PBEsol run on PdNiGeSi(100) surface [Pmn2₁], film 5.2 angstroms in thickness (remark: doubtful) finished: DOS near E_F (about ±0.2 eV) = 0.429 states/eV per atom
PBE run on rhodium phosphide Rh₂P [Fm-3m], (111) surface, film 9.5 angstroms in thickness finished: DOS near E_F (about ±0.2 eV) = 0.434 states/eV per atom